Computed values

r²SCAN gives Y4PdCd (F-43m, no. 216) an rms group velocity of electrons at the Fermi energy of 1.50 10⁵ m/s, an a-axis plasma frequency of 1.44 eV, a plasma energy along the b direction of 1.44 eV and a plasma frequency ω_p along c of 1.44 eV.
r²SCAN gives ScGe2 (Cmcm, no. 63) an rms group velocity of electrons at the Fermi energy of 7.70 10⁵ m/s, an a-axis plasma frequency of 5.55 eV, a plasma energy along the b direction of 4.20 eV and a plasma frequency ω_p along c of 6.62 eV.
r²SCAN predicts that Y4SiSe3 (I4/mmm, no. 139) has an rms group velocity of electrons at the Fermi energy of 7.11 10⁵ m/s, an a-axis plasma frequency of 4.60 eV, a plasma energy along the b direction of 4.60 eV and a plasma frequency ω_p along c of 3.53 eV.
r²SCAN predicts that orthorhombic Ti3Sn has an rms group velocity of electrons at the Fermi energy of 1.55 10⁵ m/s, an a-axis plasma frequency of 1.35 eV, a plasma energy along the b direction of 1.66 eV and a plasma frequency ω_p along c of 1.71 eV.
r²SCAN predicts that Ca4In2N (I41/amd) has an rms group velocity of electrons at the Fermi energy of 4.51 10⁵ m/s, an a-axis plasma frequency of 2.95 eV, a plasma energy along the b direction of 2.95 eV and a plasma frequency ω_p along c of 1.44 eV.
r²SCAN predicts that Co7Al3 (C2/m, no. 12) has an rms group velocity of electrons at the Fermi energy of 5.06 10⁵ m/s, an a-axis plasma frequency of 5.22 eV, a plasma energy along the b direction of 5.92 eV and a plasma frequency ω_p along c of 5.12 eV.
r²SCAN predicts that TaTe5 (Cmcm, no. 63) has an rms group velocity of electrons at the Fermi energy of 5.62 10⁵ m/s and an average in-plane plasma frequency (r2SCAN) of 4.34 eV.
r²SCAN gives Hf4In5Al (P4/m) an rms group velocity of electrons at the Fermi energy of 4.90 10⁵ m/s, an a-axis plasma frequency of 3.97 eV, a plasma energy along the b direction of 3.97 eV and a plasma frequency ω_p along c of 3.08 eV.
r²SCAN predicts that L13 Pt3Cu has an rms group velocity of electrons at the Fermi energy of 6.40 10⁵ m/s, an a-axis plasma frequency of 7.24 eV, a plasma energy along the b direction of 6.82 eV and a plasma frequency ω_p along c of 8.10 eV.
r²SCAN predicts that Cu2GeTe3 (Imm2, no. 44) has an rms group velocity of electrons at the Fermi energy of 3.67 10⁵ m/s, an a-axis plasma frequency of 1.80 eV, a plasma energy along the b direction of 1.14 eV and a plasma frequency ω_p along c of 1.36 eV.
r²SCAN gives RaRhP (P213, no. 198) an rms group velocity of electrons at the Fermi energy of 4.12 10⁵ m/s, an a-axis plasma frequency of 2.26 eV, a plasma energy along the b direction of 2.26 eV and a plasma frequency ω_p along c of 2.26 eV.
r²SCAN predicts that Y4GaN3 (P63/mmc, no. 194) has an rms group velocity of electrons at the Fermi energy of 5.92 10⁵ m/s, an a-axis plasma frequency of 4.20 eV, a plasma energy along the b direction of 4.20 eV and a plasma frequency ω_p along c of 0.97 eV.
r²SCAN gives MoB3 (R-3m, no. 166) an rms group velocity of electrons at the Fermi energy of 5.30 10⁵ m/s, an a-axis plasma frequency of 2.95 eV, a plasma energy along the b direction of 2.95 eV and a plasma frequency ω_p along c of 3.01 eV.
r²SCAN predicts that Li2CuIn (F-43m, no. 216) has an rms group velocity of electrons at the Fermi energy of 10.74 10⁵ m/s.
r²SCAN gives YRuCu (Imma, no. 74) an rms group velocity of electrons at the Fermi energy of 4.60 10⁵ m/s, an a-axis plasma frequency of 3.45 eV, a plasma energy along the b direction of 5.43 eV and a plasma frequency ω_p along c of 3.59 eV.
r²SCAN gives Y3SiS2 (Immm, no. 71) an rms group velocity of electrons at the Fermi energy of 7.39 10⁵ m/s, an a-axis plasma frequency of 3.70 eV, a plasma energy along the b direction of 4.46 eV and a plasma frequency ω_p along c of 3.99 eV.